Computed values

amorphous Si3N4 with 4.3 NH2 and 4.3 NH per nm², surface N atom (bonded to 2 H and Si, and to Hf of the adsorbate; donating 2 H bonds to N; 0.8 Å below the adsorbate-free surface's top heavy atom) beside intact adsorbed Hf(NMe2)4, coverage 0.86 per nm² by r²SCAN on r²SCAN+rVV10 geometries (remark: one small patch, and a learned potential made the glass; the surface is metastable, as it has a lower form; a bond of the surface opens) => ground-state Bader charge of N -1.74 e, Q_Bader of N (final state, incl. core-hole charge) -1.50 e